Task: estimate the HLE17 result for ScPdNiGa (space group F-43m, #216).
Answer: density of states within about 0.2 eV of the Fermi energy 0.601 states/eV per atom and average Fermi velocity 5.132 10⁵ m/s

Task: estimate the r2SCAN+SOC result for TiPd7 (space group Fm-3m, #225).
Answer: density of states within about 0.2 eV of the Fermi energy 0.990 states/eV per atom